First-principles data

With r²SCAN, we obtain for Dy5Cr(BO3)6 (P-3) a G of 64 GPa and a Young's modulus (Y) of 170 GPa.

With r²SCAN, we obtain for monoclinic Cu₂O₄W (C2/c, No. 15) a density of 7.08 g cm⁻³ and a cohesion energy of 5.39 eV atom⁻¹.

Calculations on trigonal NSnTa₂ (P3̄m1, No. 164) with r²SCAN yield a density of 12.35 g cm⁻³, a signed distance to the hull of all other phases (positive above) of 250 meV per atom, a cohesion energy of 6.52 eV atom⁻¹ and a total DOS at the Fermi energy of 0.32 per eV per atom.

With r²SCAN+U, we obtain for MoSi2O7 (Cm) a density of 2.81 g cm⁻³ and a signed distance to the hull of all other phases (positive above) of 46 meV per atom.

Calculations on trigonal O₆SiTeZn (P312, No. 149) with r²SCAN yield a G of 75 GPa and a Young's modulus (Y) of 196 GPa.

Calculations on monoclinic Pd₅Tl (C2/m, No. 12) with r²SCAN yield a ΔH_f of -0.13 eV atom⁻¹.

Calculations on orthorhombic AlGe₂Ho₂ (Immm, No. 71) with r²SCAN yield a ΔH_f of -0.82 eV atom⁻¹.

With HSE, we obtain for orthorhombic InLiMg₁₄S₁₅Se (Amm2, No. 38) a ΔH_f of -1.50 eV atom⁻¹.

With r²SCAN+U, we obtain for a neutral Ni vacancy in MgNi2O3 (R3m) a ΔM_tot per vacancy of 0.00 μ_B.

Calculations on triclinic Ba₃CuGe₂Li₃S₁₂SiZn (P1, No. 1) with r²SCAN yield a density of 3.46 g cm⁻³, a signed distance to the hull of all other phases (positive above) of 43 meV per atom and a cohesion energy of 4.11 eV atom⁻¹.

Calculations on orthorhombic Mo₆N₃₆RbSi₁₈Ta₃ (Amm2, No. 38) with r²SCAN yield a net magnetization of 0.00 μB/atom.

Calculations on a (112)-oriented tetragonal Ga₃GeNa surface (P4/mmm, No. 123) with r²SCAN yield an E_vac − E_F of 4.04 eV.

Calculations on Sc8Zr28AuC32SCl6 (P3m1) with r²SCAN yield a volume of 14.4 A^3/atom.

With r²SCAN, we obtain for hexagonal K₃PoSc₃Se₅ (P6̄2m, No. 189) a volume of 27.4 A^3/atom.

With r²SCAN+rVV10, we obtain for triclinic BrCs₆F₃₅NbTa₅ (P1, No. 1) a net magnetization of 0.00 μB/atom.

Calculations on rhombohedral BaS₂Y (R3̄m, No. 166) with r²SCAN yield an incompressibility of 68 GPa.

With HSE, we obtain for ZnIn10Al8SiP20 (P1) a calculated band gap of 2.23 eV.

With r²SCAN+rVV10, we obtain for monoclinic Ag₁₂Cu₁₀I₃₂Li₁₂Se₃ (P2, No. 3) (remark: the magnetic order is undecided) a maximum on-site magnetic moment of 0.18 μ_B, a μ_0M_s of 0.00 T, an absolute DOS spin polarization at E_F of 0.00 % and an E(lowest non-FM order) − E(FM) of -3 meV per magnetic atom.

Calculations on hexagonal S₁₀Ti₉ (P6₃/mmc, No. 194) with r²SCAN+rVV10 (remark: the magnetic order is undecided) yield a maximum on-site magnetic moment of 0.51 μ_B, a μ_0M_s of 0.00 T, an absolute DOS spin polarization at E_F of 0.00 % and an E(lowest non-FM order) − E(FM) of -1 meV per magnetic atom.

Calculations on NbNi2Te2 (Pnma) with r²SCAN+rVV10 yield a calculated band gap of 0.00 eV.

With r²SCAN+rVV10, we obtain for monoclinic KO₅TeV (P2₁/c, No. 14) a net magnetization of 0.00 μB/atom.

Calculations on trigonal B₈Hf₃Hg₂NPbSc₃ (P31m, No. 157) with r²SCAN yield a net magnetization of 0.00 μB/atom.

With DD-r²SCANH with spin-orbit coupling, we obtain for tetragonal GeO₈Zr₃ (I4̄2m, No. 121) an energy by which the lowest direct gap exceeds the band gap with the DD-r2SCANH functional of 0.19 eV.

With r²SCAN+rVV10, we obtain for sylvanite AgAuTe₄ a net magnetization of 0.00 μB/atom.

Calculations on BiGa2O3F3 (P31m) with r²SCAN+rVV10 yield a density of 6.55 g cm⁻³, a signed distance to the hull of all other phases (positive above) of 39 meV per atom and a cohesion energy of 4.54 eV atom⁻¹.

Calculations on a (001)-oriented monoclinic Ga₆Os₄SiZn surface (P2, No. 3) with r²SCAN (remark: may be polar) yield a surface energy per unit area of 1.93 J/m2.

Calculations on a Cl_S center in tetragonal ordered Mg₀.₅Cd₀.₅S (I4̄2d, No. 122) with the study of a defect in HSE06 (with r²SCAN+rVV10's lattice and size correction) yield a defect acceptor ionization energy E_A − E_V calculated with HSE06 of 3.26 eV.

Calculations on trigonal Ag₉S₈Sr₃ (P3̄m1, No. 164) with r²SCAN yield a net magnetization of 0.00 μB/atom.

Calculations on monoclinic BiLuNa₂Te₄ (P2/m, No. 10) with r²SCAN+rVV10 yield a density of 6.25 g cm⁻³, a signed distance to the hull of all other phases (positive above) of 6 meV per atom and a cohesion energy of 3.49 eV atom⁻¹.

With r²SCAN+rVV10, we obtain for a (010)-oriented monoclinic Ir₂S₃Si surface (Pc, No. 7) a surface energy per unit area of 1.29 J/m2.

With r²SCAN, we obtain for a (0001)-oriented trigonal Au₂Ga₆Ni surface (P3̄m1, No. 164) (slab: large) a *COOH adsorption energy ΔE from r2SCAN of -0.51 eV, a *HCOO adsorption energy ΔE from r2SCAN of -1.59 eV and a r2SCAN adsorption energy difference (COOH minus HCOO) of 1.080 eV.

With r²SCAN+rVV10, we obtain for tetragonal Au₂CaF₁₂ (P4̄m2, No. 115) a net magnetization of 0.00 μB/atom.